Formula & Symmetry & Case & Method & Remark & Result \\
\hline
Σ3 (111)[1$\bar{1}$0] symmetric tilt grain-boundary diffusion of the substitutional Cl–vacancy pair, vacancy on Al sites, in CsCl-type RhAl & - & - & GGA-PBEsol & not checked against measurements & migration barrier along [1$\bar{1}$0] 1.82 eV; migration barrier along [11$\bar{2}$] 1.82 eV; migration barrier along the easiest direction, referenced to bulk -0.33 eV; migration barrier in the easiest direction minus the bulk's, plus the segregation energy -2.08 eV \\
diffusion of the O self-interstitial along the Σ5 (310)[001] symmetric tilt grain boundary in rock-salt MgO & - & net charge -2 e & GGA-PBEsol & the same calculation in r2SCAN missed its lab check; no finite-size charge correction & migration barrier along [001] 0.35 eV; migration barrier along [1$\bar{3}$0] 2.52 eV; migration barrier along the easiest direction, referenced to bulk 0.03 eV \\
B$_2$Hf & P6/mmm & Ta diffusing by the vacancy mechanism, occupying the Hf lattice site, associated with a missing Hf atom & optB86b-vdW on r²SCAN geometries & not checked against measurements; activation energies built on it missed their lab check & migration barrier within the (001) plane 7.20 eV; upper limit on the migration energy for diffusion in all three dimensions 8.95 eV; highest transition-state energy among the impurity hops, referenced to the ground-state impurity–vacancy complex 7.20 eV \\
Ni$_3$Si & Pm$\bar{3}$m & Mg interstitial migration & PBEsol on r²SCAN geometries & not checked against measurements & E$_m$ (3D) 1.74 eV; formation energy of the highest transition state for Mg migration, referenced to bulk Mg 5.89 eV \\
AlRu & Pm$\bar{3}$m & La diffusing by the vacancy mechanism, starting from La_Ru + V_Ru, lowest-energy pair with La moved to the Al site & optB86b-vdW on r²SCAN geometries & not checked against measurements; an upper bound; activation energies built on it missed their lab check & E$_m$ (3D) 2.69 eV; highest transition-state energy among the impurity hops, referenced to the ground-state impurity–vacancy complex 1.64 eV \\
NbN & P-6m2 & Sb migration by the vacancy mechanism, on N's site, paired with a vacancy of N & RPBE on r²SCAN geometries & not checked against measurements; a structure wasn't relaxed in its final electronic state; activation energies built on it missed their lab check & migration barrier within the (001) plane 3.81 eV; upper limit on the migration energy for diffusion in all three dimensions 4.64 eV; highest transition-state energy among the impurity hops, referenced to the ground-state impurity–vacancy complex 3.81 eV \\
ZrC & Fm-3m & Ag migration by the vacancy mechanism, on C's site, paired with a vacancy of C & PBEsol on r²SCAN geometries & not checked against measurements; activation energies built on it missed their lab check & E$_m$ (3D) 3.25 eV; highest transition-state energy among the impurity hops, referenced to the ground-state impurity–vacancy complex 2.03 eV \\
diffusion of the F interstitial or interstitialcy in bulk WC-type TaN & - & - & GGA-PBEsol & not checked against measurements & E$_m$ 3.27 eV \\
diffusion of the pair of substitutional S and a vacancy on Si sites along the Σ5 (210)[001] symmetric tilt grain boundary in fluorite NiSi2 & - & - & r²SCAN & not checked against measurements & migration barrier along [001] 1.69 eV; migration barrier along [1$\bar{2}$0] 1.69 eV; migration barrier along the easiest direction, referenced to bulk 0.13 eV; migration barrier in the easiest direction minus the bulk's, plus the segregation energy -0.86 eV \\
Ti & P6$_3$/mmc & Ni interstitial migration & RPBE on r²SCAN geometries & not checked against measurements; activation energies built on it missed their lab check & migration energy along [001] 0.12 eV \\
GaP & - & Ca interstitial migration, path: the lowest for long-range travel, charge +2 & GGA-PBEsol & not checked against measurements & migration energy 1.49 eV; ΔV$_m$ (> 0 if the migration barrier rises under compression) 6.0 Å^3; rate of change of the diffusion barrier with equibiaxial tensile strain in the (001) plane -35 meV/%; minimum strain derivative of the migration barrier over orientations, uniaxial stress along [110] (tensile strain positive) -69 meV/%; max. dE_m/dε over orientations (uniaxial stress ∥ [110], tensile ε > 0) 35 meV/% \\
diffusion of the pair of substitutional P and a vacancy on Al sites along the (112)[1-10] symmetric tilt grain boundary in θ-CuAl2 & - & - & r²SCAN & not checked against measurements; a path might leave an antisite behind; a lower path may exist & migration barrier along [1$\bar{1}$0] 1.45 eV; migration barrier along the easiest direction, referenced to bulk 0.32 eV; migration barrier in the easiest direction minus the bulk's, plus the segregation energy -0.62 eV \\
Al$_3$Ni$_2$ & P$\bar{3}$m1 & Ru diffusing by the vacancy mechanism, occupying the Ni lattice site, associated with a missing Ni atom & optB86b-vdW on r²SCAN geometries & not checked against measurements; the whole cell distorts, so it may depend on the cell's size; activation energies built on it missed their lab check & migration barrier within the (001) plane 2.55 eV; upper limit on the migration energy for diffusion in all three dimensions 2.63 eV; highest transition-state energy among the impurity hops, referenced to the ground-state impurity–vacancy complex 2.55 eV \\
B$_2$Ti & P6/mmm & vanadium interstitial migration & optB86b-vdW on r²SCAN geometries & not checked against measurements & migration barrier within the (001) plane 0.79 eV; E$_m$ (3D) 2.53 eV \\
SiTi & Pnma & Zn interstitial migration, a > c > b & PBEsol on r²SCAN geometries & not checked against measurements & migration energy along [010] 2.10 eV; E$_m$ (3D) 2.49 eV; formation energy of the highest transition state for Zn migration, referenced to bulk Zn 5.72 eV \\
WC & P-6m2 & Fe migration by the vacancy mechanism, on C's site, paired with a vacancy of C & PBEsol on r²SCAN geometries & not checked against measurements; an upper bound; a lower path may be missing; activation energies built on it missed their lab check & migration barrier within the (001) plane 3.26 eV; highest transition-state energy among the impurity hops, referenced to the ground-state impurity–vacancy complex 1.51 eV \\
tetragonal GeO$_2$ & - & vanadium interstitial migration, path: the lowest for long-range travel along one line, charge +2 & HSE & not checked against measurements & migration energy 1.46 eV; ΔV$_m$ (> 0 if the migration barrier rises under compression) 2.1 Å^3 \\
anatase O$_2$Ti & I4$_1$/amd & Au interstitial migration, path: the lowest for long-range travel, charge +3 & HSE & not checked against measurements & migration energy 1.88 eV; ΔV$_m$ (> 0 if the migration barrier rises under compression) 3.2 Å^3; rate of change of the diffusion barrier with equibiaxial tensile strain in the (001) plane 21 meV/%; minimum strain derivative of the migration barrier over orientations, uniaxial stress along [100] (tensile strain positive) -82 meV/%; max. dE_m/dε over orientations (uniaxial stress ∥ [100], tensile ε > 0) 99 meV/% \\
NNb$_2$ & P$\bar{3}$1m & Au diffusing by the vacancy mechanism, occupying the Nb lattice site, associated with a missing Nb atom & optB86b-vdW on r²SCAN geometries & not checked against measurements; activation energies built on it missed their lab check & migration barrier within the (001) plane 3.43 eV; upper limit on the migration energy for diffusion in all three dimensions 3.62 eV; highest transition-state energy among the impurity hops, referenced to the ground-state impurity–vacancy complex 0.82 eV \\
diffusion of the interstitial H in bulk fluorite CoSi2 & - & - & RPBE & not checked against measurements & E$_m$ 0.21 eV \\
Ti2AlN & P63/mmc & Bi migration by the vacancy mechanism, on Al's site, paired with a vacancy of Al & RPBE on r²SCAN geometries & not checked against measurements; activation energies built on it missed their lab check & migration barrier within the (001) plane 0.75 eV; highest transition-state energy among the impurity hops, referenced to the ground-state impurity–vacancy complex 0.45 eV \\
diffusion of the O self-interstitial along the (111) twin boundary in monoclinic HfO2 & - & net charge -2 e & DD-PBE0 & the same calculation in r2SCAN missed its lab check; no finite-size charge correction; the two grains differ in potential & migration barrier along [1$\bar{1}$0] 1.78 eV; in-plane hopping barrier perpendicular to [1$\bar{1}$0] 1.92 eV; migration barrier along the easiest direction, referenced to bulk 1.54 eV \\
RhSi & Pnma & Cd migration by the interstitial mechanism, axes b < a < c & optB86b-vdW on r²SCAN geometries & not checked against measurements & migration energy along [010] 1.54 eV; migration barrier within the (100) plane 1.72 eV; E$_m$ (3D) 1.94 eV; formation energy of the highest transition state for Cd migration, referenced to bulk Cd 5.47 eV \\
Mo adatom on the Si-terminated (112) surface of C11b MoSi$_2$ & - & lowest-energy surface reconstruction found within the (1×1) cell & RPBE & the same calculation in r2SCAN missed its lab check on pure metals' adatoms; a lower path may exist; may depend on the cell's size; uses lower magnetic states in which it wasn't relaxed; this form of the face wouldn't be stable in equilibrium & migration barrier along [11$\bar{1}$] 1.41 eV; migration barrier across [11$\bar{1}$] 1.51 eV; migration energy perpendicular to [11$\bar{1}$] referenced to the lowest metastable state on the path 0.70 eV \\